r²SCAN+rVV10 on rev-vdW-DF2 geometries run on unmodified copper (111), ordered monolayer of the sulfonic acid C12H26O3S (R-SO3H → RSO3* + ½ H2, R = dodecyl), 5.21 molecules per square nanometre, with 2 in the computational cell (remark: this kind of calculation missed its lab check; such changes were mostly too negative) finished: change in work function on coating = -0.58 eV